Computed values

[DFT-PBEsol] AgZn2GaO4 (I-42m): DOS near EF (about ±0.2 eV) = 0.216 states/eV per atom, shear modulus (VRH average) = 23.64 GPa, Hill-averaged Young's modulus = 66.96 GPa, C11 = 163.9 GPa, C12 = 134.8 GPa, C13 = 120.8 GPa
[DFT-HSE06] YPd (Cmcm): DOS near EF (about ±0.2 eV) = 0.519 states/eV per atom, mean Fermi velocity ⟨vF⟩ = 5.604 10⁵ m/s
[DFT-r2SCAN] Ga2Al2N3P (P3m1): DOS near EF (about ±0.2 eV) = 0.040 states/eV per atom
[DFT (LDA)] AgY2ScC (P4/mmm), on the lattice of MgY2ScC: DOS near EF (about ±0.2 eV) = 1.182 states/eV per atom